First-principles data

Q: What does r2SCAN+rVV10 give for MoO2Cl2 adsorbed on a full inhibitor layer of iodoethane (bound by EtI → C2H5* + I*; 1.7 per nm²) on clean (100)-oriented TiN surface (1.78 nm² supercell)?
A: The minimum Cl(molecule)–Ti(surface) distance is 2.41 angstrom, the minimum O(molecule)–Ti(surface) distance is 1.90 angstrom, the height of the precursor's Mo relative to the undisturbed layer's topmost non-H atom is -0.4 angstrom and the q_Bader of the adsorbed molecule is -1.14 e.

Task: estimate the transition-state theory on optB88-vdW//r2SCAN+rVV10 result for the reaction [C6H6N]H* + Ru(EtCp)2 → [C6H6N]Ru(EtCp)* + EtCpH (Ru(EtCp)2 = bis(ethylcyclopentadienyl)ruthenium) at a full inhibitor layer of aniline (bound by aniline → aniline*; 3.3 per nm²), less one molecule per cell, on amorphous HfO2 with 6.7 F per nm² (1.19 nm² cell, gas at 10 Pa) (remark: not checked against measurements; one patch of a glass that a learned potential made; other bonds change too; the slab has a lower form; with estimated vibrations).
Answer: Arrhenius activation energy of the gaseous product's desorption step, 250 °C 1.04 eV and lg(k_des/s⁻¹) for gaseous product desorption, T = 250 °C 8.3